| Crystal | Case | Method | Remark | Result |
|---|---|---|---|---|
| ZrSiO4 (amorphous) | reaction Zr-O + NH3 → Zr-NH2 + H-O of one molecule with one Zr-O bond, one representative bond, d(Zr–O) = 1.99 Å, forming ∠Zr–O–Zr = 107° and 119°, attacked Zr bound to 6 O, leaving O to 3 Zr | transition-state theory on r2SCAN+rVV10 | not checked against measurements; a learned potential made the glass; other bonds change too; the attacked bond doesn't fully break; no tunnelling or back reaction | log10 of the prefactor in s⁻¹ (including the zero-point term, 25 °C) 14.8; log10 of the prefactor in s⁻¹ (including the zero-point term, 400 °C) 13.6; log10 of the prefactor in s⁻¹ (including the zero-point term, 900 °C) 13.3 |
| GeO2 (amorphous) | reaction Ge-O + HBr → Ge-Br + H-O of one molecule with one Ge-O bond, one site picked for a low-lying product, d(Ge–O) = 1.74 Å, ∠Ge–O–Ge = 136°, attacked Ge bound to 4 O, leaving O to 2 Ge | transition-state theory on r2SCAN+rVV10 | not checked against measurements; a learned potential made the glass; the attacked bond doesn't fully break; no tunnelling or back reaction | log10 of the prefactor in s⁻¹ (including the zero-point term, 25 °C) 12.8; log10 of the rate constant in s⁻¹ (once the molecule is beside the bond, 400 °C) 8.2; log10 of the rate per bond in s⁻¹ (in equilibrium with the gas at 1 bar, 400 °C) 4.6; log10 of the prefactor in s⁻¹ (including the zero-point term, 400 °C) 12.3; log10 of the rate constant in s⁻¹ (once the molecule is beside the bond, 900 °C) 9.8; log10 of the rate per bond in s⁻¹ (in equilibrium with the gas at 1 bar, 900 °C) 5.1 |
| amorphous As2Se3 | reaction As-Se + NH3 → As-NH2 + H-Se of one molecule with one As-Se bond, at one 2.41 Å bond picked as typical, with the attacked As bonded to 3 Se, and the leaving Se to 2 As at an angle of 94° to the bond | transition-state theory on r2SCAN+rVV10 | not checked against measurements; a learned potential made the glass; other bonds change too; includes the molecule's move from another atom, where it may react more easily; a higher saddle may lie on the way; no tunnelling or back reaction | log10 of the prefactor in s⁻¹ (including the zero-point term, 25 °C) 15.9; log10 of the rate constant in s⁻¹ (once the molecule is beside the bond, 400 °C) 0.6; log10 of the prefactor in s⁻¹ (including the zero-point term, 400 °C) 14.6; log10 of the rate constant in s⁻¹ (once the molecule is beside the bond, 900 °C) 6.3; log10 of the prefactor in s⁻¹ (including the zero-point term, 900 °C) 14.3 |
| 7 at.% F-doped silica glass (SiOF) modeled as Si36F8O68 | reaction Si-F + H2S → Si-SH + HF of one molecule with one Si-F bond, one 1.58 Å bond taken as typical, bond lengths at the attacked Si: 1.58 Å to F and 1.60, 1.62, 1.62 Å to O, outgoing F attached to 1 Si | transition-state theory on r2SCAN+rVV10 | not checked against measurements; the glass is a bond-switching model; no tunnelling or back reaction | log10 of the prefactor in s⁻¹ (including the zero-point term, 900 °C) 11.4 |